First-principles data

Crystal; Symmetry; System; Method; Ionization energy [eV]
rhombohedral Tl2O (thallium(I) oxide); R-3m; sheet, 4 ML; r2SCAN+D3(BJ); 4.9